compound; space group; theory; result
Sc6S5; C2/m, #12; r2SCAN; "length of lattice vector a 6.313 Å; b-axis lattice constant 10.91 Å; c 6.321 Å; D_calc 3.478 g/cm3; mean nearest-neighbour distance 2.541 Å; lattice angle β of the conventional cell 109.5 °"
Cs2PtSSe; Imm2, #44; PBEsol; static dielectric constant κ 10.1